formula & symmetry & case & method & remark & result \\
\hline
Mg6Pt5Au & P2/m, #10 & Ag_Mg defect (next to 2 Au, 4 Mg and 6 Pt), 1 in every 12 substituted & SOGGA11 & doubtful: it includes the strain energy of another functional's geometry & substitutional energy 1.36 eV \\
MnPt2Ni5 & Pmmm, #47 & - & GGA-PBEsol & - & DOS near EF (about ±0.4 eV) 1.439 states/eV per atom; spin polarization ratio near the Fermi energy -18.40 %; maximum local spin moment 3.182 μ_B \\
Ga4Al3As6Sb & Cm, #8 & neutral As_Al defect (site 1 of 3), simulation box of 56 atoms & HSE & - & theoretical energy gap between occupied and unoccupied states 0.227 eV; total spin magnetic moment of the cell 0.000 μ_B; maximum local spin moment 0.000 μ_B \\
Hf4C3S & R-3m, #166 & neutral v_Hf defect (3-fold site), simulation box of 32 atoms & rev-vdW-DF2 & - & DOS near EF (about ±0.4 eV) 0.146 states/eV per atom \\
CaGe2P2 & R-3m, #166 & two-dimensional crystal, 1-layer & DFT-LDA & - & ionization potential 4.93 eV \\
CaHfO3 & Imma, #74 & neutral v_Hf defect, simulation box of 30 atoms & vdW-DF & - & theoretical maximum gap around the Fermi energy 3.814 eV; theoretical energy gap between occupied and unoccupied states 0.000 eV \\
Hg3ZnS2Se2 & Pmm2, #25 & neutral v_Se defect, 32 atoms per supercell, pure elements as reference & r2SCAN+SOC & doubtful: it includes the strain energy of another functional's geometry & defect formation energy 1.57 eV \\
VW5Mo6 & Immm & Nb substituting for Mo (next to 2 V and 6 W), 1 in 12 & HSE & - & DOS near EF (about ±0.4 eV) 0.365 states/eV per atom \\